DFT results

Calculations on ruthenium interstitial at the 30° Shockley partial in cubic silicon [Fd-3m, cubic] (Burgers vector 1/6⟨112⟩, line along ⟨110⟩, glide plane (111), core structure: glide set, with its core atoms paired along the line, one defect per 15.4 Å of line) with r²SCAN (remark: this method missed its lab check) yield an Eb to the dislocation (q = 0, Eb > 0 attractive) of 0.45 eV and an Eb to the dislocation (q = -1, Eb > 0 attractive) of 0.61 eV. With r²SCAN, we obtain for substitutional B on the Si site at the Si-core 90° Shockley partial in the basal plane of hexagonal silicon carbide [P6_3mc, hexagonal] (4H polytype, Burgers vector 1/3⟨1-100⟩, line along ⟨11-20⟩, glide plane (0001), core structure: glide set, with the single-period reconstruction, one defect per 12.3 Å of line) (remark: this method missed its lab check in Si) a binding energy to the dislocation (positive = attractive) for a mid-gap Fermi level, charge state 0 at the core and -1 in the bulk of 1.17 eV, an Eb to the dislocation (q = 0, Eb > 0 attractive) of 2.35 eV and an Eb to the dislocation (q = -1, Eb > 0 attractive) of 0.91 eV. With HSE06 on r2SCAN geometries, we obtain for Bi substituting for As at the Ga-core vacancy-type Frank partial dislocation in cubic gallium arsenide [F-43m, cubic] (Burgers vector 1/3⟨111⟩, line along ⟨110⟩, fault plane (111), lowest core structure found, one defect per 16.0 Å of line) (remark: the same calculation in r2SCAN missed its lab check in Si) a binding energy to the dislocation (positive = attractive) at a Fermi level 0.1 eV above the VBM of 0.73 eV and a binding energy to the dislocation (positive = attractive) at a Fermi level 1.22 eV above the VBM of 0.73 eV.